{"compound": "wurtzite GaN", "space_group": "P63mc", "system": "Al on Ga's site next to Ca on Ga's site, charge +1, spin 1, about C1 symmetry, nucleus: Ga with 4 N at 1.92 to 1.96 Å, 4.05 Å from the atom with the most spin", "method": "r2SCAN on HSE06 geometries", "remark": "the isotropic part lacks core polarization; in a test radical the isotropic part was over 25% off the all-electron value", "gallium-69 contact hyperfine constant [MHz]": -46.2, "⁶⁹Ga anisotropic hyperfine parameter b (A∥ = a + 2b) [MHz]": 1.22}
{"compound": "ordered AlSb0.75As0.25", "space_group": "P-43m, No. 215", "system": "Li_Al, ordered alloy, under the most favorable growth conditions for the defect, Δμ_Li = -1.01 eV and Δμ_Al = -0.48 eV relative to the elemental phases", "method": "r2SCAN+rVV10 with HSE06 band edges", "remark": "not checked against measurements", "formation energy at the VBM for charge state -1 [eV]": 2.27, "formation energy at the VBM for charge state -2 [eV]": 2.88, "defect formation enthalpy with the Fermi energy at midgap [eV]": 1.46}
{"compound": "CuAu-ordered Ga0.5Al0.5As", "space_group": "P-4m2, No. 115", "system": "Mn_Al, ordered alloy", "method": "DD-RSH-CAM", "nearest-neighbour Mn–As distance, charge state 0 [Å]": 2.53, "Mn displacement from the ideal lattice site, charge state 0 [Å]": 0.00, "nearest-neighbour Mn–As distance, charge state -1 [Å]": 2.54, "Mn displacement from the ideal lattice site, charge state -1 [Å]": 0.01}
{"compound": "3C-SiC", "space_group": "F-43m", "system": "Rh on Si's site, 3C polytype, charge -1, spin 1, about Cs symmetry, nucleus: C with 3 Si at 1.84 to 1.87 Å and 1 Rh at 2.02 Å, 2.02 Å from the atom with the most spin, the higher in isotropic coupling's size of 2 such", "method": "PBEsol on HSE06 geometries", "remark": "the ground state is unsure", "A_iso(¹³C) [MHz]": 0.31, "¹³C anisotropic hyperfine parameter b (A∥ = a + 2b) [MHz]": 3.51, "spin density integrated over the atom's Voronoi cell [electrons]": 0.089}
{"compound": "pristine InAs(110)", "system": "Zn atom (in C2H5Zn; bonded to C, and to As of the surface) of the adsorbed product of the step ZnEt2 → ZnEt* + Et*, adsorbed at an areal density of 0.64/nm²", "method": "r2SCAN ΔSCF on r2SCAN+rVV10 geometries", "remark": "not checked against measurements; the product may have lower forms", "chemical shift of the Zn 2p3/2 binding energy relative to Zn bonded to 2 C in gaseous ZnEt2 [eV]": -1.14, "initial-state part of the Zn 2p3/2 shift (relative to Zn bonded to 2 C in gaseous ZnEt2) [eV]": 1.01, "final-state (screening) part of the Zn 2p3/2 shift (relative to Zn bonded to 2 C in gaseous ZnEt2) [eV]": -2.15}
{"compound": "TiSi", "space_group": "Pnma, No. 62", "system": "manganese hopping between interstitial positions, axes b < c < a", "method": "optB86b-vdW on r2SCAN geometries", "remark": "not checked against measurements", "energy barrier for migration parallel to [010] [eV]": 1.24, "activation energy for migration in three dimensions [eV]": 1.93, "solution energy at the highest saddle point, relative to bulk Mn [eV]": 3.90}
{"compound": "ordered Hf0.5Zr0.5O2", "space_group": "P2_1, No. 4", "system": "Br_O, ordered alloy, substitution at a 2a site surrounded by 2 zirconium, 1 hafnium and 1 oxygen atoms on average 2.21 Å away, atoms exchanged with the pure elemental phases", "method": "rev-vdW-DF2 with HSE06 band edges", "remark": "not converged with the cell's size; not checked against measurements", "defect formation enthalpy with the Fermi energy at midgap [eV]": 5.88, "energetically most favorable charge state, Fermi level halfway between VBM and CBM [e]": 1}
{"compound": "AlN", "space_group": "P6_3mc, No. 186", "system": "N-site C at an a-type TED, Burgers vector 1/3⟨11-20⟩, line along [0001], glide plane (1-100), core structure: 4 ring, one defect per 10.0 Å of line", "method": "r2SCAN", "remark": "not checked against measurements", "(+2/+1) transition level above the bulk valence band maximum for the defect at the dislocation core [eV]": 0.87, "(+1/-1) transition level above the bulk valence band maximum for the defect at the dislocation core [eV]": 1.25, "charge transition level ε(+1/0) in the bulk, relative to the VBM [eV]": 0.23, "charge transition level ε(0/-1) in the bulk, relative to the VBM [eV]": 1.21}
{"compound": "bare β-Ga2O3(010)", "system": "ordered monolayer of the phosphonic acid C10H6F17O3P (R-PO(OH)2 → RPO3H* + H*, R = 1H,1H,2H,2H-perfluorodecyl, H* on a surface anion), grafting density 1.46 molecules/nm², 1 per simulation cell", "method": "optB88-vdW on rev-vdW-DF2 geometries", "remark": "this kind of calculation missed its lab check; such changes were mostly too negative; protons moved, so the layer isn't quite the equation's product", "work function change upon coating (vacuum level shift, no band bending) [eV]": -0.33}
{"compound": "m-HfO2", "system": "(Sn_Hf–F_O) defect complex, charge 0, spin 1/2, on the O site with 3 Hf at a mean 2.08 Å, about C1 symmetry, nucleus: Hf with 7 O at 2.01 to 2.29 Å, 3.84 Å from the atom with the most spin", "method": "DD-PBE0 on HSE06 geometries", "remark": "this charge is never the stable one; the isotropic part lacks core polarization", "isotropic hyperfine coupling constant of ¹⁷⁷Hf [MHz]": 7.47, "¹⁷⁷Hf dipolar HFC A_dip (A∥ = A_iso + 2A_dip) [MHz]": 0.55}
{"compound": "Si-I", "system": "complex formed by interstitial vanadium and gold on a lattice site, total magnetic moment 2 μB for q = 0 and 3 μB for q = -1", "method": "HSE06", "remark": "other motions may carry the capture; such barriers missed their lab check, and real ones can be far lower", "activation barrier for capture of a hole at charge -1, Marcus model [eV]": 0.92}
{"compound": "gaseous BCl(AsH3)", "system": "name: (arsine)chloroboron", "method": "r2SCAN-D4//ωB97X-D3(BJ)", "remark": "not checked against measurements; the neutral has a lower form; this method's vertical and adiabatic electronic energies are in an impossible order, so at least one is poor", "AEA (anion rearranges) [eV]": 3.48}